DFT results

According to HSE06 on r²SCAN geometries, InSb (F-43m) with Be on 3.12% of the In sites (4.5×10²⁰ cm⁻³) (periodic array of neutral dopants, at the undoped r2SCAN+rVV10 lattice, no spin-orbit coupling) (remark: not checked against measurements) has an E_VBM − E_F of 0.200 eV and an E_C − E_F of 0.528 eV.